DFT results

PET-OMat-S (machine-learned potential) gives ordered Cd0.75Zn0.25Te (P3m1) a bulk modulus K of 36 GPa.